First-principles data

Be2SiCN4 (space group I2_12_12_1, orthorhombic)
functional: HSE06 hybrid DFT
remark: doubtful: it includes the strain energy of another functional's geometry
alloy formation enthalpy from the I-42d parent compounds BeCN2 and BeSiN2: 166.1 meV/atom

ordered Mg0.5Cd0.25Zn0.25S (space group Cm, monoclinic)
functional: r2SCAN meta-GGA
formation energy: -1.28 eV per atom

ordered AlP0.2As0.8 (space group I-4m2, tetragonal)
functional: DFT (PBEsol)
remark: doubtful
conduction-band effective mass: 0.32 m_e

BaSnS3 (space group R-3c, rhombohedral)
functional: r2SCAN meta-GGA
formation energy: -1.24 eV per atom

La3FeSb (space group P4mm, tetragonal)
functional: DFT (PBEsol)
lowest q = 0 optical phonon frequency ν_opt (minus sign if imaginary): 41.91 cm-1

In5GaP5Sb (space group Pmm2, orthorhombic)
functional: DFT (PBEsol)
bulk elastic modulus: 63 GPa

Cs3RbNa2P2 (space group P3m1)
functional: DFT (PBEsol)
volume per atom: 36.3 Å3/atom

MgO (space group Fm-3m, cubic), +3.6% (110) biaxial strain, out-of-plane dimension fixed
functional: r2SCAN meta-GGA
mean nearest-neighbour (NN) spacing: 2.136 Å
minimum distance from Mg to its nearest neighbors: 2.136 Å
largest Mg–ligand distance in the first coordination shell: 2.173 Å

SnHf3CGe3 (space group P3m1, trigonal)
functional: r2SCAN meta-GGA
lowest q = 0 optical phonon frequency ν_opt (minus sign if imaginary): -25.70 cm-1

ZrSn2S5Se (space group P3m1, trigonal), +1.6% (0001) biaxial strain, out-of-plane dimension fixed
functional: r²SCAN+D3(BJ)
mean nearest-neighbour (NN) spacing: 2.602 Å
minimum distance from Se to its nearest neighbors: 2.687 Å
largest Se–ligand distance in the first coordination shell: 2.687 Å

Cs2Al2P2S (space group C2/m, monoclinic), +2% (001) biaxial strain, out-of-plane dimension fixed
functional: PET-OMat-S (machine-learned potential)
remark: without LO-TO splitting
ω_max(Γ): 405 cm-1

Zr2AuZn (space group P4mm, tetragonal)
functional: AM05
formation energy: -0.36 eV per atom